First-principles data

At the r²SCAN+U level, K₄Mg₃MnF₁₂ in Im3̄m, #229 shows a density of states effective mass for electrons of 0.34 m₀, a N_C (300 K) of 4.9e+18 cm⁻³, a splitting between the lowest CB and the next like-spin CB of 2.94 eV, an absolute energy difference between the majority- and minority-spin conduction band edges of 0.27 eV, an effective mass of a hole (m*_h) of 48 m₀ and a hole DOS effective mass of 25 m₀. According to r²SCAN, Nb₂CoPt in P4/mmm, #123 has a volume per atom of 15.4 Å3/atom.